First-principles data

When 15R-zinc monosulfide (R3m, No. 160) (initialized in form 2 of R3m) is calculated with GGA-PBEsol, the total energy with respect to the R3m structure (form 1) is -0.080 meV/atom.